a (001)-oriented ThB12 surface (space group Fm-3m) (3.8 Å film) was studied in GGA-PBEsol (remark: doubtful), where its density of states within about 0.2 eV of the Fermi energy equals 0.163 states/eV per atom.
Hf3TiN4 (space group P-1) (under +1.5% of biaxial strain in the (010) plane ({110} on the underlying cubic axes)) was studied in revPBE, where its density of states within about 0.4 eV of the Fermi energy equals 0.379 states/eV per atom.
A neutral tellurium vacancy defect (VTe) (site 5 of 5) in a sheet of Bi3SbSeTe5 (20-atom cell) was studied in GGA-PBEsol, where its calculated maximum bandgap in the neighbourhood of the Fermi energy equals 0.417 eV and its calculated HOMO-LUMO energy gap ΔE_HL equals 0.417 eV.
A neutral calcium vacancy defect (VCa) in CaCu5 (space group P6/mmm) (36-atom cell) was studied in GGA-PBEsol, where its average nearest-neighbor outward relaxation at the defect site equals -0.053 angstrom and its maximum atomic displacement in the host lattice equals 0.235 angstrom.
Within GGA-PBEsol, HfZr3O8 (space group I-42m) is found to have an E_form of -3.53 eV/atom.
Within GGA-PBEsol, Lu4O3S3 (space group Pm) is found to have a mean nearest-neighbour distance of Lu of 2.215 angstrom.
A neutral nitrogen vacancy defect (VN) (next to 1 Al, 1 Ga and 2 Sc) in ScGaAl2N4 (space group Pm) (under +3% of biaxial strain in the (010) plane ({11-20} on the underlying hexagonal axes), 32-atom cell, from the pure elements) was studied in GGA-PBE (remark: doubtful: it includes the strain energy of another functional's geometry), where its defect formation energy equals 3.28 eV.
Within PET-OMat-S (machine-learned potential), a neutral gold vacancy defect (VAu) (12-fold site) in γ-brass Au5Cd8 (26-atom cell, Cd-rich) is found to have a defect formation energy of -0.28 eV.
HfGe2TiO8 (space group I-4) was studied in DFT-LDA, where its E_form equals -2.83 eV/atom.
A freestanding sheet of NbWSe4 (space group C2/m) (2 layers) was studied in r2SCAN+rVV10, where its vacuum work function equals 5.59 eV.
CoCu2 (space group C2/m) was studied in GGA-PBE, where its net spin moment equals 0.48 μ_B/atom.
Within PBE+D3(BJ), a (110)-oriented antifluorite K2O surface (space group Fm-3m) (11.2 Å film) is found to have an EA of 1.40 eV.
TaWMo3P5 (space group P3m1) was studied in GGA-PBE, where its density of states within about 0.4 eV of the Fermi energy equals 0.411 states/eV per atom.
A thin (11-20)-oriented layer of CaAl2Si2 (about 8 Å thick, with Y for the outermost Ca) was studied in GGA-PBEsol, where its vacuum work function equals 3.98 eV.
Ga2Al3As5 (space group R3m) was studied in PET-MAD-S 1.6+D3(BJ) (machine-learned potential), where its E_form equals -0.54 eV/atom.
In the lab, NbN (phase not stated) shows a work function of 3.92 eV. a (11-20)-oriented WC-type NbN surface (5.9 Å film) was studied in GGA-PBE, where its vacuum work function equals 3.99 eV.
Within PET-OMAD-S (machine-learned potential), InAl2As3 (space group P3m1) is found to have a volume per atom of 24.6 A^3/atom.
A freestanding sheet of AlGaN2 was studied in GGA-PBE, where its EA equals 2.68 eV.
Within HSE06@PBE, a freestanding sheet of W2SSe3 (space group Pmn2_1) (3 layers) is found to have a calculated band gap E_g of 1.45 eV.
Sc4AlN5 (space group C2/m) was studied in GGA-PBE (remark: without LO-TO splitting), where its highest-frequency Γ mode without LO–TO splitting equals 643 cm-1.
a (100)-oriented BeZn4Se5 surface (space group I-4m2) (7.9 Å film) was studied in GGA-PBE, where its E_surf equals 0.32 J/m².
Within r2SCAN+rVV10, a (11-20) film of MgSe (about 8 Å thick, with Te for the outermost Se) is found to have an EA of 3.11 eV.
Within HSE06@PBE, neutral antisite silicon on the carbon sublattice (SiC) (site 2 of 3) in SnSi4C5 (space group I-4m2) (50-atom cell) is found to have a calculated maximum bandgap in the neighbourhood of the Fermi energy of 1.765 eV and a calculated HOMO-LUMO energy gap ΔE_HL of 1.765 eV.
Within SevenNet-l3i5 (machine-learned potential), InGaSe2 (space group Cm) (remark: doubtful: it includes the strain energy of another functional's geometry) is found to have an E_form of -0.52 eV/atom.
Within PET-MAD-S 1.6 (machine-learned potential), Pt2Bi3Sb (space group R-3) is found to have a lowest zone-centre optic mode frequency (negative when imaginary) of 43.63 cm-1.
Ca2NH (space group P-3m1) was studied in WC, where its calculated minimum direct energy gap equals 1.806 eV.
A neutral tungsten vacancy defect (VW) in hP12-WB2 (48-atom cell, B-rich) was studied in r²SCAN, where its defect formation energy equals 0.95 eV.
Experiment gives SnS2 (P-3m1) an ionisation energy of 6.44 eV (single crystal, 300 K, slight surface contamination, possible band bending, XPS). Within PBE+D3, a freestanding sheet of 4H-SnS2 (3 layers) is found to have an ionization potential of 6.74 eV.
B2AsSb (space group R3m) was studied in GGA-PBEsol, where its lattice parameter a equals 3.546 angstrom and its unit-cell edge length c equals 17.41 angstrom.
a (11-20)-oriented MgHg2S3 surface (space group P3m1) (6.2 Å film) was studied in PBEsol+D3(BJ), where its ionization potential equals 5.80 eV.
Within r²SCAN, a (110)-oriented B2 AgY surface (12.7 Å film) is found to have a density of states within about 0.2 eV of the Fermi energy of 0.722 states/eV per atom.
Within MACE-MPA-0 (machine-learned potential), Pt4Ag4MgPb3 (space group Pmm2) is found to have an E_form of -0.10 eV/atom.